Calculated properties

Hf3Ir5B2 (space group P4/mbm), r2SCAN structure; PBEsol + Boltzmann transport with a constant mean free path (remark: the same calculation in r2SCAN missed its lab check; so anisotropic that a polycrystal's value can lie far from the mean; numerically unsure, as it hardly conducts in one direction); 295 K Hall concentration (unsigned, from the mean Hall coefficient): 0.170 ×10²² cm⁻³
SiO2 on (1-100)-oriented SiC (4H polytype), Si atom (bonded to 4 C at 1.87 to 1.93 Å; 1.0 Å into the 4H-SiC from the interface) in a stack; HSE06 ΔSCF (remark: atoms' shifts narrowly missed their lab check; one small model of the interface; the frozen core made Si's shifts 12% too large in test molecules); silicon 2p binding energy minus its average over the interior of the 4H-SiC: 0.05 eV
F at an interstitial site in low-density amorphous InGaZnO4, ρ = 5.53 g cm⁻³, fluoride-type F with nearest neighbors Ga and In at 1.94 and 2.17 Å, defect in the -1 state; r2SCAN meta-GGA (remark: a learned potential made the glass); highest harmonic LVM wavenumber of the defect in a rigid host: 384 cm⁻¹; atoms-in-molecules (AIM) charge on that fluorine atom: -0.79 e
amorphous indium-zinc oxide (1:5 In:Zn), O atom (neighbours Zn at 1.99 Å (which has 4 O), In at 2.05 Å (5 O), In at 2.12 Å (5 O); 3.88 Å from the defect) at an O vacancy holding two H (charge 0; as two H on metals; the missing O was bonded to 1 In and 3 Zn; nearest metals Zn at 2.0 Å, Zn at 2.1 Å, In at 2.4 Å, Zn at 2.6 Å and Zn at 2.6 Å); r2SCAN meta-GGA (remark: not checked against measurements; a learned potential made the glass; with the core hole its sign may differ); O 1s XPS binding energy shift (initial-state approximation) referenced to the mean of all O sites in the defect-free film: -0.27 eV; initial-state O 1s core-level shift (CLS) from the same atom's binding energy in the pristine structure: -0.58 eV
H-terminated Si(001)-(2×1) with rebonded SB steps, reaction SiH2(g) + H* → SiH3* (insertion in a surface bond) at a surface Si atom that is rebonded to a step, surface cell area 4.73 nm²; r2SCAN+rVV10 (remark: not checked against measurements; no saddle was found); E_act, measured from the start of the reaction coordinate: 0.00 eV
hcp Ru(0001) under a thin melt-quenched TiN layer, layer of 43 atoms per nm², mean of 2 samples, 101 Å² surface cell; PBEsol + Boltzmann transport (remark: the same calculation in r2SCAN missed its lab check; a learned potential made the layer; so thin a layer can crystallize, which makes the result depend on the cell); fraction of drift momentum lost in surface scattering, 1 - p (0 if specular): 0.675; thickness-normalized surface resistivity contribution, Δρ·t per surface, thick film: 4.85 μΩ cm nm
hydroxylated wurtzite ZnO(10-10), with 3.0 terminal OH, 3.0 bridging OH and 3.0 H2O per nm², band of the bend of OH bonded to three Zn (the higher in wavenumber of 2 such; 4 modes per cell), 1.3 nm² cell; DFT (PBEsol) (remark: not checked against measurements; rough, from few k-points); infrared band strength per cell, summed over the two in-plane axes: 420 km/mol
clean (111) surface of rhodium, surface Rh atom (bonded to 9 Rh, and to C of the adsorbate; 0.1 Å above the adsorbate-free surface's top heavy atom) beside the adsorbed product of the step RuCp2 → Ru(C5H5)* + C5H5*, surface coverage 1.01 nm⁻²; PBEsol ΔSCF on r2SCAN+rVV10 geometries (remark: its lab check passed, but had no case like this; the product may have lower forms); Rh 3d5/2 core-electron binding energy (CEBE) from EF on a scale anchored to one measured line: 307.00 eV; Rh 3d5/2 core-level shift with respect to the substrate line: -0.22 eV
conversion of H2O2 and GeH3(GeH3) to H2O and GeH3(OGeH3) in an aqueous medium, solutes in molecular (undissociated) form, 1 M in pure water, implicit solvation only; ωB97M-V/C-PCM//B3LYP-D4 (remark: checked against only a few measurements); change in Gibbs energy on reaction at 25 °C: -341.0 kJ/mol
bare C54-TiSi2(001), reaction Hf(NMe2)4 → Hf(NMe2)3* + NMe2* (Hf(NMe2)4 = tetrakis(dimethylamido)hafnium) at a full inhibitor layer of pyridine (bound by pyridine → C5H4N* + H*; 3.8 per nm²), 1.57 nm² cell, gas at 10 Pa; transition-state theory on rev-vdW-DF2//r2SCAN+rVV10 (remark: not checked against measurements; an unconfirmed saddle; the inhibitors move aside, over an unknown barrier; the slab has a lower form; with estimated vibrations); base-10 logarithm of the unimolecular rate constant from the adsorbed state in s⁻¹ at 250 °C: -18.2
amorphous indium-gallium oxide (3:1 In:Ga), O atom (neighbours Ga at 1.85 Å (which has 4 O), In at 2.24 Å (6 O), In at 2.25 Å (5 O)), quenched sample no. 3, free of defects, convolved with a 1 eV broadening function, energies calibrated on the observed peak of ZnO; r2SCAN with half a core hole (remark: not checked against measurements; a learned potential made the glass); oxygen K-edge photoabsorption cross section at peak 1 of 3: 0.99 Mb; O K-edge absorption cross section at the 2nd of 3 peaks: 0.93 Mb; O K-edge NEXAFS cross section at the 3rd of 3 maxima: 0.71 Mb
3C-SiC, silicon monovacancy complexed with an oxygen-on-carbon substitution, 3C polytype, charge +1, spin 3/2, about C3v symmetry, nucleus: C with 4 Si at 1.88 to 1.89 Å, 2.91 Å from the atom with the most spin, mean of 3 alike; HSE06 hybrid DFT (remark: a state with opposed spins is lower; not HSE06's ground state); carbon-13 contact hyperfine coupling: 6.01 MHz; dipolar ¹³C hyperfine coupling constant T (A∥ = a_iso + 2T): 1.64 MHz; local spin population from Voronoi analysis: 0.043 electrons; integrated s spin density inside the atomic PAW sphere: 0.003 electrons; p-orbital spin population in the atom's PAW sphere: 0.024 electrons